DFT results

Ag<sub>9</sub>In<sub>5</sub> (P3m1), cadmium atom occupying an indium lattice site (site 4 of 5), 6.67% Cd doping
functional: r2SCAN
density of states within about 0.4 eV of the Fermi energy: 0.309 states/eV per atom

CoGa<sub>2</sub>Al<sub>6</sub> (P31m)
functional: vdW-DF2
density of states within about 0.4 eV of the Fermi energy: 0.386 states/eV per atom

Cu3SbSe4 (Pmn21)
functional: r2SCAN+SOC
density of states within about 0.4 eV of the Fermi energy: 0.327 states/eV per atom

Pt3Pd3Ge2Si (P3), neutral Pt vacancy, 27-atom cell
functional: OFR2
density of states within about 0.4 eV of the Fermi energy: 0.241 states/eV per atom

Y2CuAl3 (P3m1), Ni substituting for Cu, 1 in 4
functional: r2SCAN+rVV10
density of states within about 0.4 eV of the Fermi energy: 0.519 states/eV per atom

Co2CuAl2 (R-3m)
functional: r2SCAN+rVV10
density of states within about 0.4 eV of the Fermi energy: 0.583 states/eV per atom
spin polarization ratio near the Fermi energy: -39.73 %
maximum local spin moment: 1.599 μB

ordered Ba<sub>2.5</sub>Sr<sub>0.5</sub>Zn<sub>3</sub>Ga (P1), dopants close together
functional: HISS
density of states within about 0.4 eV of the Fermi energy: 0.669 states/eV per atom

Ca5Ga2Al (Fmmm), In substituting for Ga, 1 in 8
functional: r2SCAN
density of states within about 0.4 eV of the Fermi energy: 0.748 states/eV per atom